Computed values

[PET-MAD-S 1.6 (machine-learned potential)] Al3B2Sb3As2 (No. 160) (remark: without LO-TO splitting): maximum zone-center phonon frequency (no LO-TO splitting) = 605 1/cm
[PET-MAD-S 1.6 (machine-learned potential)] intermetallic MoNb6Au (No. 38) (remark: without LO-TO splitting): maximum zone-center phonon frequency (no LO-TO splitting) = 232 1/cm
[MACE-MPA-0 (machine-learned potential)] intermetallic Y3Ni4Sn4 (No. 71) (remark: without LO-TO splitting): maximum zone-center phonon frequency (no LO-TO splitting) = 202 1/cm
[SevenNet-l3i5+D3(BJ) (machine-learned potential)] CsZnIrCl6 (P312) (remark: without LO-TO splitting): maximum zone-center phonon frequency (no LO-TO splitting) = 330 1/cm